DFT results

In3 Mg2 [R-3m, #166] by GAM (remark: doubtful: it includes the strain energy of another functional's geometry) -> ΔEf 0.0 eV atom⁻¹
Nb5 Ni1 Rh1 V1 [Pmm2, #25] by PET-OMat-S (machine-learned potential) -> ΔEf -0.2 eV atom⁻¹